First-principles data

| crystal | case | method | remark | ⁷¹Ga QCC (C_Q) [MHz] |
|---|---|---|---|---|
| amorphous InGaZnO₄ cooled from the melt at 3 K/ps | Ga atom (bonded to 4 O; 3.81 Å from the defect) at an O vacancy (charge 0; the missing O was bonded to 2 In and 1 Ga; nearest metals Ga at 1.5 Å, In at 1.8 Å, In at 2.4 Å, Zn at 3.2 Å and Zn at 3.2 Å) | LAK on r2SCAN geometries | such values missed their lab check; a learned potential made the glass | 22.8 |